1. α-Al2O3 in R-3c, arsenic replacing aluminum (AsAl), charge -3, spin 1/2, about C1 symmetry, nucleus: Al with 6 O at 1.85 to 2.02 Å, 2.67 Å from the atom with the most spin: DD-PBE0 on HSE06 geometries (remark: this charge is never the stable one; the isotropic part lacks core polarization) ²⁷Al Fermi contact coupling A_iso 14.6 MHz, axial hyperfine coupling constant b of ²⁷Al with A∥ = a + 2b 4.94 MHz
2. wurtzite AlN in P63mc, carbon replacing aluminum (CAl), charge +2, spin 1/2, about Cs symmetry, nucleus: Al with 4 N at 1.88 to 1.90 Å, 3.37 Å from the atom with the most spin: HSE06 (remark: the isotropic part lacks core polarization) ²⁷Al Fermi contact coupling A_iso 0.83 MHz, axial hyperfine coupling constant b of ²⁷Al with A∥ = a + 2b 0.59 MHz